crystal	symmetry	system	theory	remark	result
a single Si adatom on Al(111)	-	-	RPBE	not checked against measurements	E<sub>b</sub> of the adatom relative to the free atom (negative = bound) -3.751 eV
LiNbO<sub>3</sub>	R3c, No. 161	LiNbO3-type structure, in shear on (0001) along [1-100], other stresses relaxed	RPBE	-	Cauchy shear stress at 1.4% shear strain 0.37 GPa; Cauchy shear stress at 3.5% shear strain 0.95 GPa; Cauchy shear stress at 7% shear strain 1.88 GPa; Cauchy shear stress at 8.8% shear strain 2.19 GPa; Cauchy shear stress at 10.5% shear strain 2.30 GPa; Cauchy shear stress at 11.4% shear strain 2.27 GPa
gaseous Mo(CO)4(N2)	-	name: tetracarbonyl(dinitrogen)molybdenum	ωB97M-V//ωB97X-D3(BJ)	-	E(cation//cation) − E(cation//neutral) -0.30 eV; E(anion, optimized) − E(anion, neutral geometry) -0.13 eV
Si(111), with one H on each top Si atom	-	etch step (*Si)SiH2Cl → *SiCl + SiH2(g) (SiH2 leaving), 1.15 nm² cell	r2SCAN+rVV10	the saddle covers only part of the step; the saddle may be that of another motion	μ<sub>⊥</sub>(TS) − μ<sub>⊥</sub>(initial surface) per cell, positive toward the vacuum -0.28 e Å; Hirshfeld atomic charge q(Cl) of the reacting atom at the TS 0.04 e